Computed values

Task: estimate the r2SCAN+rVV10 result for CsEu2I5 [P21/c].
Answer: VB1–VB2 splitting in the spin channel of the VBM 0.00 eV and splitting between the highest spin-up and highest spin-down valence states 2.36 eV

Q: What does r2SCAN give for Ga<sub>2</sub>Ir<sub>2</sub>La [No. 139]?
A: The calculated bandgap is 0.00 eV.

Q: What does r2SCAN give for La4Fe3IrSi4 [P-4m2]?
A: The mean Bader charge on lanthanum atoms is 1.22 e, the mean Bader charge on iron atoms is -0.15 e, the mean Bader charge on iridium atoms is -1.96 e and the mean Bader charge on silicon atoms is -0.62 e.

Task: estimate the r2SCAN result for La5YS6 [C2/m].
Answer: imaginary part of the interband dielectric function at 3 eV 1.9 and imaginary part of the interband dielectric function at 5 eV 3.9

Task: estimate the r2SCAN+rVV10 result for Cs<sub>2</sub>BH<sub>4</sub> [No. 11].
Answer: average QTAIM atomic volume of Cs 62.4 Å^3, average QTAIM atomic volume of B 4.3 Å^3 and average QTAIM atomic volume of H 12.9 Å^3

Task: estimate the r2SCAN+U result for V<sub>4</sub>FeCuO<sub>12</sub> [No. 5].
Answer: modulus of rigidity (G) 30.4 GPa, elastic modulus (E) 79.4 GPa, Poisson's ratio σ 0.31, crystallographic density D<sub>x</sub> 3.58 g/cm^3, bulk modulus (K) 67.5 GPa and universal elastic anisotropy index 0.13

Task: estimate the r2SCAN result for Zn2InGa9 [I41/amd].
Answer: volume 18.7 Å³ per atom

Q: What does r2SCAN give for Ca<sub>5</sub>Si<sub>4</sub> [No. 12]?
A: The imaginary part of the interband dielectric function at 0.5 eV is 12, the imaginary part of the interband dielectric function at 0.75 eV is 11, the imaginary part of the interband dielectric function at 1 eV is 7.7, the imaginary part of the interband dielectric function at 1.25 eV is 6.7, the imaginary part of the interband dielectric function at 1.5 eV is 9.5 and the imaginary part of the interband dielectric function at 2 eV is 12.

Q: What does r2SCAN+rVV10 give for LaTe<sub>2</sub> [No. 129]?
A: The K<sub>0</sub> is 59 GPa.

Q: What does r2SCAN give for RhNb [No. 51] (remark: metallic, and in good metals electrons carry most of the heat)?
A: The B/G ratio is 3.39, the longitudinal acoustic velocity is 5.61 km/s, the transverse acoustic velocity is 2.58 km/s, the mean sound velocity v<sub>m</sub> is 2.91 km/s, the Debye temp. is 346 K and the amorphous limit of the lattice thermal conductivity is 0.96 W/m·K.

Q: What does r2SCAN give for Ag<sub>2</sub>Mg<sub>3</sub>La<sub>2</sub> [No. 12]?
A: The plasma frequency is 3.65 eV, the root-mean-square Fermi velocity is 4.22 ×10⁵ m/s, the product of resistivity and mean free path is 16.7 ×10⁻¹⁶ Ω m², the lowest plasma frequency ω<sub>p</sub> is 2.97 eV, the Drude plasma energy (maximum over directions) is 4.34 eV and the product of bulk resistivity and mean free path (ρ<sub>0λ</sub>) along the optimal axis is 12.3 ×10⁻¹⁶ Ω m².

Q: What does r2SCAN give for ZrLu<sub>15</sub>O<sub>24</sub> [No. 5]?
A: The volume is 13.9 Å³ per atom.

Q: What does r2SCAN+rVV10 give for the 119Sn Mössbauer resonance in SnBiSr<sub>2</sub>Se<sub>5</sub> [No. 36]?
A: The Sn Mössbauer isomer shift with respect to CaSnO<sub>3</sub> or SnO<sub>2</sub> is 2.48 mm/s, the electric quadrupole splitting at the tin nucleus is 1.00 mm/s, the EFG V<sub>zz</sub> (Sn) is -10.6 ×10²¹ V/m² and the η of the EFG at Sn is 0.94.

Q: What does r2SCAN give for Zn4MnSe5 [P3m1]?
A: The effective mass of holes in the a–b plane is 0.72 mₑ.

Q: What does r2SCAN give for La<sub>4</sub>Ge<sub>2</sub>Te [No. 122]?
A: The total spin magnetic moment with spin-orbit coupling is 1.52 μB per formula unit.

Task: estimate the r2SCAN result for Cu2AuPS4 [I-42m].
Answer: effective mass of electrons in the (001) plane 0.21 mₑ and conduction-band effective mass along c 0.23 mₑ

Task: estimate the r2SCAN+rVV10 result for RuRbHCl<sub>6</sub> [No. 2].
Answer: EFG V<sub>zz</sub> (Rb) -2.03 ×10²¹ V/m², η of the EFG at Rb 0.95, modulus of the rubidium nuclear quadrupole coupling e²Qq/h 6.56 MHz, highest zero-field quadrupole resonance frequency of the Rb nuclei 3.74 MHz, EFG V<sub>zz</sub> (Ru) 15.4 ×10²¹ V/m² and η of the EFG at Ru 0.81

Task: estimate the r2SCAN result for FeGe2 [Fm-3m].
Answer: mean Bader charge on iron atoms 0.11 e and mean Bader charge on germanium atoms -0.06 e

Q: What does r2SCAN give for Zn<sub>2</sub>Ti<sub>4</sub>O [No. 227]?
A: The wavelength of the dip in R(λ) is 610 nm and the minimum reflectance of the dip is 52 %.

Task: estimate the r2SCAN+rVV10 result for Sn<sub>2</sub>CaP<sub>2</sub> [No. 166].
Answer: EFG V<sub>zz</sub> (P) -2.52 ×10²¹ V/m² and η of the EFG at P 0.00

Q: What does r2SCAN+rVV10 shifted to the HSE06 gap give for YTmRb<sub>2</sub>S<sub>4</sub> [No. 10]?
A: The n(589 nm, E ⊥ ab) is 2.17, the b-axis refractive index at 589 nm is 2.27 and the refractive index n along [100] at λ = 589 nm is 2.27.

Task: estimate the r2SCAN+U result for Co<sub>2</sub>BaO<sub>4</sub> [No. 59].
Answer: B/G ratio 2.63, longitudinal acoustic velocity 6.05 km/s, transverse acoustic velocity 3.04 km/s, mean sound velocity v<sub>m</sub> 3.41 km/s, Debye temp. 439 K and amorphous limit of the lattice thermal conductivity 1.3 W/m·K

Task: estimate the r2SCAN result for AlCu<sub>3</sub>Pt<sub>4</sub> [No. 139].
Answer: E<sub>form</sub> -0.48 eV atom⁻¹

Q: What does r2SCAN give for In<sub>3</sub>ZnRh<sub>2</sub>Mg<sub>3</sub> [No. 189]?
A: The E<sub>form</sub> is -0.30 eV atom⁻¹.

Q: What does r2SCAN give for AgCa<sub>2</sub>BaF<sub>8</sub> [No. 2]?
A: The B/G ratio is 2.29, the longitudinal acoustic velocity is 4.64 km/s, the transverse acoustic velocity is 2.44 km/s, the mean sound velocity v<sub>m</sub> is 2.72 km/s, the Debye temp. is 327 K and the amorphous limit of the lattice thermal conductivity is 0.86 W/m·K.

Q: What does r2SCAN+rVV10 give for Na<sub>3</sub>Rb<sub>2</sub>Br<sub>5</sub> [No. 12]?
A: The hole effective mass at 11 degrees from the crystallographic c direction is 1.1 mₑ, the hole effective mass at 11 degrees from the direction perpendicular to the bc plane is 5.5 mₑ and the hole effective mass along b is 13 mₑ.

Q: What does r2SCAN+rVV10 give for La<sub>2</sub>Ge<sub>2</sub>Bi [No. 65]?
A: The reflectance at 450 nm is 49 %, the reflectance at 550 nm is 51 %, the reflectance at 633 nm is 52 % and the reflectance at 650 nm is 52 %.

Task: estimate the r2SCAN shifted to the HSE06 gap result for BaSr2F8 [Cm].
Answer: optical absorption edge at 1 μm⁻¹ (direct transitions only) 3.11 eV, calculated optical absorption onset relative to E<sub>g</sub> 0.04 eV, optical absorption edge at 10 μm⁻¹ (direct transitions only) 3.42 eV, direct contribution to the absorption coefficient at 589 nm 0.00 per μm and ideal solar cell efficiency for a 0.5 μm thick absorber with direct absorption only 3.3 %

Task: estimate the r2SCAN result for Pt<sub>5</sub>Ca<sub>2</sub>Si<sub>2</sub> [No. 123].
Answer: average QTAIM atomic volume of Ca 11.6 Å^3, average QTAIM atomic volume of Pt 21.4 Å^3 and average QTAIM atomic volume of Si 11.9 Å^3

Q: What does r2SCAN give for PdCa<sub>2</sub>Ge [No. 38]?
A: The modulus of rigidity (G) is 15.3 GPa, the elastic modulus (E) is 41.4 GPa, the Poisson's ratio σ is 0.35, the crystallographic density D<sub>x</sub> is 4.28 g/cm^3, the bulk modulus (K) is 44.9 GPa and the universal elastic anisotropy index is 1.2.

Q: What does r2SCAN with spin–orbit coupling give for Sr3USc2P6 [C2/m]?
A: The energy separation of the spin-split valence bands is 0.00 meV, the k-linear spin-splitting coefficient of the valence band is 0.00 eV Å, the conduction band spin-splitting energy is 0.00 meV and the spin-splitting coefficient α<sub>CB</sub> is 0.00 eV Å.

Q: What does r2SCAN give for CuIrMg<sub>4</sub>La<sub>2</sub> [No. 38]?
A: The Fermi-level density of states g(E<sub>F</sub>) in the presence of SOC is 0.50 per eV per atom and the cohesive energy per atom with spin-orbit coupling (SOC) is 3.44 eV atom⁻¹.